Crystal  Symmetry  Method  Wavelength of the dip in R(λ) [nm]  dip reflectivity R_dip [%]
MgNiIr2B  P4/mmm, #123  DFT-r2SCAN  560  49